Compound, System, Theory, Al–Cl distance (bond formed in the reaction) [angstrom], Mayer bond order (MBO) of the Al–Cl bond created during the reaction
intermediate in the gas-phase exchange of ligands between MoOCl3 and AlI3 to give MoOCl2I and AlClI2, "doublet, with both the old and the new bonds", ωB97X-D3(BJ), 2.24, 0.71